formula, symmetry, case, functional, remark, result
CoSiTi, "P4/nmm, No. 129", "V(Co)⁰ defect, 24-atom supercell, referenced to the pure elements", DFT-HSE06, doubtful: it includes the strain energy of another functional's geometry, defect formation enthalpy ΔH_f 2.03 eV
Ta4WTe10, Cm, "Br substituting for Te (site 5 of 10), 1 in 30", DFT-HSE06, doubtful: it includes the strain energy of another functional's geometry, energy of substitution -0.63 eV
Br6CsPbTl, "P312, No. 149", -, SevenNet-0 (machine-learned potential), -, second-order elastic constant C44 4.60 GPa; ν_VRH 0.315; v_L (polycrystal) 2.253 km s⁻¹; isotropic aggregate V_S 1.171 km s⁻¹; elastic Debye temperature θ_D 109.3 K
AgF6RbSi, "P312, No. 149", -, DFT-r2SCAN, -, unit cell dimension a 5.778 Å; unit-cell parameter c 5.331 Å
A15 CoV3, -, "Pd(Co) defect, 1 in every 8 substituted", DFT-r2SCAN, "doubtful: the average over energy may be far from the value at the Fermi level itself, and can even change the other way", DOS near E_F (about ±0.4 eV) 1.006 states/eV per atom
BiCuO2, "C2/m, No. 12", "(010) facet, 9.0 Å thick", DFT-r2SCAN, -, electron affinity χ 3.20 eV
BaCoO6SrU, "F-43m, No. 216", -, DFT-PBEsol, -, VRH shear modulus G 49.25 GPa; E_VRH 131.7 GPa; highest Γ-point phonon frequency of the simulation cell 700.4 cm-1; ν_VRH 0.337; v_L (polycrystal) 5.188 km s⁻¹; isotropic aggregate V_S 2.573 km s⁻¹
Se8SnV2Zr, "C2, No. 5", "2D sheet, 2 layers thick", rVV10, -, magnetization M 0.13 μ_B/atom
Ge3Mo4V, "C2/c, No. 15", "Mo(V)⁰ defect, 32-atom supercell, referenced to the pure elements", r²SCAN+SOC, doubtful: it includes the strain energy of another functional's geometry, defect formation enthalpy ΔH_f 0.58 eV
Ni6RhZr2, "C2/m, No. 12", -, DFT-PBEsol, -, average volume per atom 13.0 Å³ per atom
AuNbRh, "I4mm, No. 107", -, r²SCAN+D3(BJ), -, DOS near E_F (about ±0.2 eV) 0.574 states/eV per atom; ⟨v_F⟩ 3.878 10⁵ m/s
F8LuSrY, "C2, No. 5", -, PET-MAD-S 1.6 (machine-learned potential), -, formation energy -4.42 eV atom⁻¹
CaGe2Zn3, "C2/m, No. 12", "(100) facet, 21.5 Å thick", DFT-HSE06, doubtful: it includes the strain energy of another functional's geometry, surface energy σ 0.90 J/m2
SrIr2Si2, P4/nmm, -, DFT-HSE06, -, DOS near E_F (about ±0.2 eV) 0.348 states/eV per atom
C2CuGaNb4, "P-6m2, No. 187", "(11-20) facet, 7.8 Å thick", HSE12s, -, DOS near E_F (about ±0.2 eV) 0.432 states/eV per atom
germanium-III, -, "Li(Ge) defect (site 1 of 2), 1 in every 48 substituted", rev-vdW-DF2, doubtful: it includes the strain energy of another functional's geometry, energy of substitution 0.95 eV
Pt4S3Te5, P3m1, "I substituting for Te (site 2 of 5), 1 in 20", r²SCAN+D3(BJ), doubtful, unit-cell parameter c 21.05 Å
NaN3 (sodium azide), "R-3m, No. 166", "(10-10) facet, 7.4 Å thick", DFT-HSE06, -, calculated band gap E_g 2.44 eV
Be2MgP2, "P-3m1, No. 164", "(11-20) facet, 5.4 Å thick", HSEsol, doubtful: it includes the strain energy of another functional's geometry, surface energy σ 1.12 J/m2
SrCu2O3, Cmmm, "Sb substituting for Cu, 1 in 12", HSEsol, -, DOS near E_F (about ±0.4 eV) 0.222 states/eV per atom
FeCo3B4, Pm, "Cu substituting for Co (site 3 of 3), 16.7% Cu", MS-B86bl, -, DOS near E_F (about ±0.4 eV) 0.361 states/eV per atom; electron spin polarization in an energy window around E_F -8.40 %; net spin magnetisation per cell 1.532 μB; maximum atom-resolved spin moment 1.074 μB
Nb2PdS4Se2, "C2/m, No. 12", "Ga(Pd) defect, 1 in every 5 substituted", rev-vdW-DF2, doubtful: it includes the strain energy of another functional's geometry, energy of substitution 0.35 eV
Pd3S2, "R32, No. 155", -, optB88-vdW, doubtful: it includes the strain energy of another functional's geometry, formation energy -0.29 eV atom⁻¹
LaAuZnAs2, P3m1, -, MACE-MPA-0 (machine-learned potential), doubtful: the cell is unstable against strain in DFT, second-order elastic constant C11 106.3 GPa; second-order elastic constant C12 31.06 GPa; second-order elastic constant C13 18.00 GPa; second-order elastic constant C33 71.66 GPa; second-order elastic constant C44 -17.09 GPa